orthorhombic La₅YMg₆ [Cmmm, no. 65] | r2SCAN | average Bader volume of La 32.8 Å³ | average Bader volume of Y 25.2 Å³ | average Bader volume of Mg 30.3 Å³
AgGe2SiP4 [Fmm2] | r2SCAN | average Bader volume of Ag 20.9 Å³ | average Bader volume of Ge 17.5 Å³ | average Bader volume of Si 9.1 Å³ | average Bader volume of P 24.4 Å³
K3Sn5Cl3F10 [Cmcm] | r2SCAN+rVV10 | average Bader volume of K 18.6 Å³ | average Bader volume of Sn 22.8 Å³ | average Bader volume of Cl 31.2 Å³ | average Bader volume of F 14.7 Å³
Ni8Ir2Zn [C2/m] | r2SCAN | average Bader volume of Ni 10.6 Å³ | average Bader volume of Ir 15.5 Å³ | average Bader volume of Zn 10.8 Å³
tetragonal Li₂TlAlTe₄ [I4̄, no. 82] | r2SCAN+rVV10 | average Bader volume of Li 4.0 Å³ | average Bader volume of Tl 29.6 Å³ | average Bader volume of Al 8.3 Å³ | average Bader volume of Te 51.7 Å³
cubic Sc₂PdGe [Fm3̄m, no. 225] | r2SCAN | average Bader volume of Sc 11.3 Å³ | average Bader volume of Pd 24.9 Å³ | average Bader volume of Ge 25.7 Å³
monoclinic Ac(HF)(BF₄)₂F [P2₁/m, no. 11] | r2SCAN | average Bader volume of Ac 20.6 Å³ | average Bader volume of B 1.0 Å³ | average Bader volume of H 1.0 Å³ | average Bader volume of F 15.9 Å³
triclinic CaV₂F₁₂ [P1̄, no. 2] | r2SCAN+rVV10 | average Bader volume of Ca 11.9 Å³ | average Bader volume of V 5.7 Å³ | average Bader volume of F 14.6 Å³
monoclinic Ba₄IrAg₃ [Pm, no. 6] | r2SCAN | average Bader volume of Ba 31.5 Å³ | average Bader volume of Ir 37.4 Å³ | average Bader volume of Ag 34.9 Å³
monoclinic ZrAgAu [P2₁/m, no. 11] | r2SCAN | average Bader volume of Zr 14.5 Å³ | average Bader volume of Ag 18.9 Å³ | average Bader volume of Au 22.8 Å³
orthorhombic Ag₂Al [Pnma, no. 62] | r2SCAN | average Bader volume of Ag 18.8 Å³ | average Bader volume of Al 11.7 Å³
orthorhombic Sc₄MnGe₈ [Pmm2, no. 25] | r2SCAN | average Bader volume of Sc 11.6 Å³ | average Bader volume of Mn 14.9 Å³ | average Bader volume of Ge 21.9 Å³